## Co(PF3)2* dissociation to Co(PF3)* + PF3* on CoSi2(111)-Si
rev-vdW-DF2 results
transition-state Co–P bond length for the bond being broken: 2.65 Å
imaginary frequency of the transition state (magnitude, rigid slab): 83 1/cm
Bader charge on the adsorbate in the transition state (net): -0.54 e
change in forward activation energy on including zero-point energy: -0.03 eV